First-principles data

Within r2SCAN+rVV10, C$_{16}$H$_6$O$_{10}$Ti$_2$ (I4$_1$22, tetragonal) is found to have an electron effective mass for density of states calculations of 11 m₀, an effective density of states in the conduction band at 300 K of 8.8e+20 cm⁻³, an energy separation between the two lowest conduction bands of 0.00 eV, a hole density-of-states effective mass of 18 m₀, a 300 K effective density of valence-band states N$_V$ of 1.9e+21 cm⁻³ and a ΔE(VB1–VB2) of 0.00 eV. Na$_2$SrCoV$_2$O$_8$ (P2$_1$/c, monoclinic) was studied in r2SCAN+U, where its electron effective mass for density of states calculations equals 2.3 m₀, its effective density of states in the conduction band at 300 K equals 8.7e+19 cm⁻³, its energy offset of the next same-spin conduction band equals 0.03 eV, its exchange splitting between the conduction band minima of the two spin channels equals 0.36 eV, its hole effective mass equals 12 m₀ and its hole density-of-states effective mass equals 9.6 m₀. Within DFT-r2SCAN, GdY$_{15}$O$_{24}$ (C2, monoclinic) is found to have an electron effective mass for density of states calculations of 0.44 m₀, an effective density of states in the conduction band at 300 K of 7.4e+18 cm⁻³, an energy offset of the next same-spin conduction band of 0.44 eV, an exchange splitting between the conduction band minima of the two spin channels of 0.03 eV, a hole effective mass of 6.0 m₀ and a hole density-of-states effective mass of 4.8 m₀. hexagonal lithium peroxide was studied in DFT-r2SCAN, where its electron effective mass for density of states calculations equals 1.4 m₀, its effective density of states in the conduction band at 300 K equals 4e+19 cm⁻³, its energy separation between the two lowest conduction bands equals 2.23 eV, its hole effective mass equals 3.8 m₀, its hole density-of-states effective mass equals 10 m₀ and its 300 K effective density of valence-band states N$_V$ equals 8.2e+20 cm⁻³. Within r2SCAN+U, MgNi$_3$(P$_2$O$_7$)$_2$ (P2$_1$/c, monoclinic) is found to have an electron effective mass for density of states calculations of 25 m₀, an effective density of states in the conduction band at 300 K of 3.2e+21 cm⁻³, an energy offset of the next same-spin conduction band of 0.22 eV, a hole effective mass of 15 m₀, a hole density-of-states effective mass of 13 m₀ and a 300 K effective density of valence-band states N$_V$ of 1.2e+21 cm⁻³. iron oxyfluoride (FeOF) (Pmn2$_1$, orthorhombic) was studied in r2SCAN+U, where its electron effective mass for density of states calculations equals 17 m₀, its effective density of states in the conduction band at 300 K equals 1.7e+21 cm⁻³, its energy offset of the next same-spin conduction band equals 0.06 eV, its hole effective mass equals 3.0 m₀, its hole density-of-states effective mass equals 9.0 m₀ and its 300 K effective density of valence-band states N$_V$ equals 6.8e+20 cm⁻³. Within r2SCAN+U, Sr$_2$MnPaO$_6$ (I4/mmm, tetragonal) is found to have an electron effective mass for density of states calculations of 5.7 m₀, an effective density of states in the conduction band at 300 K of 3.4e+20 cm⁻³, an energy offset of the next same-spin conduction band of 0.73 eV, a hole effective mass of 1.4 m₀, a hole density-of-states effective mass of 3.2 m₀ and a 300 K effective density of valence-band states N$_V$ of 1.4e+20 cm⁻³. Within r2SCAN+rVV10, C$_{15}$H$_{16}$N$_2$S (P$\bar{1}$, triclinic) is found to have an electron effective mass for density of states calculations of 2.0 m₀, an effective density of states in the conduction band at 300 K of 6.9e+19 cm⁻³, an energy separation between the two lowest conduction bands of 0.23 eV, a hole effective mass of 7.7 m₀, a hole density-of-states effective mass of 11 m₀ and a 300 K effective density of valence-band states N$_V$ of 8.8e+20 cm⁻³. K$_2$Se$_2$O$_5$ (P1, triclinic) was studied in DFT-r2SCAN, where its electron effective mass for density of states calculations equals 5.1 m₀, its effective density of states in the conduction band at 300 K equals 2.9e+20 cm⁻³, its energy separation between the two lowest conduction bands equals 0.84 eV, its hole effective mass equals 7.1 m₀, its hole density-of-states effective mass equals 7.0 m₀ and its 300 K effective density of valence-band states N$_V$ equals 4.7e+20 cm⁻³. Eu$_6$SeO$_{12}$ (R$\bar{3}$, rhombohedral) was studied in DFT-r2SCAN, where its electron effective mass for density of states calculations equals 5.0 m₀, its effective density of states in the conduction band at 300 K equals 2.8e+20 cm⁻³, its energy offset of the next same-spin conduction band equals 0.02 eV, its exchange splitting between the conduction band minima of the two spin channels equals 1.67 eV, its hole effective mass equals 7.9 m₀ and its hole density-of-states effective mass equals 8.1 m₀. SrCaZnF$_6$ (P$\bar{3}$1c, trigonal) was studied in DFT-r2SCAN, where its electron effective mass for density of states calculations equals 0.56 m₀, its effective density of states in the conduction band at 300 K equals 1.1e+19 cm⁻³, its energy separation between the two lowest conduction bands equals 1.30 eV, its hole effective mass equals 16 m₀, its hole density-of-states effective mass equals 25 m₀ and its 300 K effective density of valence-band states N$_V$ equals 3.2e+21 cm⁻³. Li2TlScCl6 (R-3) was studied in r2SCAN+rVV10, where its electron effective mass for density of states calculations equals 6.2 m₀, its effective density of states in the conduction band at 300 K equals 3.9e+20 cm⁻³, its energy separation between the two lowest conduction bands equals 0.03 eV, its hole effective mass equals 1.4 m₀, its hole density-of-states effective mass equals 1.6 m₀ and its 300 K effective density of valence-band states N$_V$ equals 4.9e+19 cm⁻³. Within DFT-r2SCAN, Ag$_5$SiO$_4$ (Pnnm, orthorhombic) is found to have an electron effective mass for density of states calculations of 1.2 m₀, an effective density of states in the conduction band at 300 K of 3.2e+19 cm⁻³, an energy separation between the two lowest conduction bands of 0.00 eV, a hole effective mass of 1.9 m₀, a hole density-of-states effective mass of 1.8 m₀ and a 300 K effective density of valence-band states N$_V$ of 5.9e+19 cm⁻³. Within DFT-r2SCAN, Ba$_2$VH$_6$ (Fm$\bar{3}$m, cubic) is found to have an electron effective mass for density of states calculations of 1.6 m₀, an effective density of states in the conduction band at 300 K of 5.1e+19 cm⁻³, an energy offset of the next same-spin conduction band of 0.00 eV, a hole effective mass of 10 m₀, a hole density-of-states effective mass of 12 m₀ and a 300 K effective density of valence-band states N$_V$ of 1.1e+21 cm⁻³. K$_2$Be$_5$As$_4$ (Cmcm, orthorhombic) was studied in DFT-r2SCAN, where its electron effective mass for density of states calculations equals 0.48 m₀, its effective density of states in the conduction band at 300 K equals 8.3e+18 cm⁻³, its energy separation between the two lowest conduction bands equals 0.32 eV, its hole effective mass equals 0.44 m₀, its hole density-of-states effective mass equals 1.2 m₀ and its 300 K effective density of valence-band states N$_V$ equals 3.5e+19 cm⁻³. Within DFT-r2SCAN, Sr3CrN4 (Pmn21) is found to have an electron effective mass for density of states calculations of 2.9 m₀, an effective density of states in the conduction band at 300 K of 1.2e+20 cm⁻³, an energy separation between the two lowest conduction bands of 0.13 eV, a hole effective mass of 2.6 m₀, a hole density-of-states effective mass of 2.6 m₀ and a 300 K effective density of valence-band states N$_V$ of 1e+20 cm⁻³.